Simulation summary

[GFN1-xTB (tight binding)] NbW3SSe7 (P3m1), at 1.5 GPa: mean density of states in a window of roughly ±0.4 eV centred on E_F = 0.333 states/eV per atom
[AM05] CoLiMgPb (F-43m), on the lattice of LiMgPtPb: magnetic moment per atom = 0.15 μB/atom
[PBEsol] Ba2CoNbO6 (Fm-3m): E_f = -2.56 eV per atom
[OFR2] NRuTa (P4/nmm): mean density of states in a window of roughly ±0.2 eV centred on E_F = 0.671 states/eV per atom